DFT results

| Crystal | Theory | Remark | Result |
|---|---|---|---|
| CoSi2(111)/SrMg2Sb2(0001) interface | r2SCAN+rVV10 | this method failed a lab check: work of separation | separation work 1.16 J/m² |
| Pd2Ge/GaN(000-1) | r2SCAN | - | interface energy 1.84 J/m² |